Within HSE06 on r²SCAN geometries, the monoclinic β polymorph of Ga₂O₃ (C2/m) with O-site Se doping (site fraction 5.56%, dopant density 3.2×10²¹/cm³) (periodic neutral doping, site next to 3 Ga atoms (1 tetrahedral), host r2SCAN lattice, without spin-orbit coupling) (remark: not checked against measurements; the valence band edge is ill-defined) is found to have a theoretical mean energy of the second-lowest impurity band in the gap above the valence band edge of 0.94 eV, a theoretical lower band edge of the next-to-lowest impurity band in the gap, above EV of 0.69 eV, a theoretical E_top(second-lowest impurity band, in gap) − E_VBM of 1.14 eV, a fractional occupancy of the second-lowest impurity band within the band gap of 100 %, a fraction of the second-lowest impurity band in the gap localized on Se of 39 % and a Se-neighbor share of the second-lowest in-gap impurity band of 12 %.
Within HSE06 on r²SCAN geometries, the 4H polytype of SiC (P6₃mc) with titanium substituted for 2.78% of its carbon atoms (1.3×10²¹ dopants per cm³) (neutral dopant in a periodic supercell, quasi-cubic site with 4 Si neighbors, undoped r2SCAN lattice parameters, Cs site symmetry, without SOC) (remark: not checked against measurements) is found to have a theoretical mean energy of the second-lowest impurity band in the gap above the valence band edge of 1.37 eV, a theoretical lower band edge of the next-to-lowest impurity band in the gap, above EV of 1.31 eV, a theoretical E_top(second-lowest impurity band, in gap) − E_VBM of 1.49 eV, a fractional occupancy of the second-lowest impurity band within the band gap of 100 %, a fraction of the second-lowest impurity band in the gap localized on Ti of 46 % and a Ti-neighbor share of the second-lowest in-gap impurity band of 22 %.
Within DFT (r2SCAN), In₂O₃ (Ia-3) doped with selenium to 9.5×10²⁰ cm⁻³ (3.12% of the indium sites) (periodically repeated neutral dopants, site with 6 O neighbors and point symmetry 1, r2SCAN lattice constants of the pristine host, no SOC) (remark: not checked against measurements; another form is close in energy, and other methods may prefer it) is found to have a theoretical mean energy of the second-lowest impurity band in the gap above the valence band edge of 0.47 eV, a theoretical lower band edge of the next-to-lowest impurity band in the gap, above EV of 0.31 eV, a theoretical E_top(second-lowest impurity band, in gap) − E_VBM of 0.50 eV, a fractional occupancy of the second-lowest impurity band within the band gap of 100 %, a fraction of the second-lowest impurity band in the gap localized on Se of 15 % and a Se-neighbor share of the second-lowest in-gap impurity band of 63 %.